Calculated properties

According to r2SCAN meta-GGA, orthorhombic Nb3FeCu [Fmmm] (-1.5% biaxial strain in the (001) plane) has a d_max from Nb to its first coordination shell of 3.234 Å and a perpendicular strain ε_⊥ along the (001) normal of 1.904 %.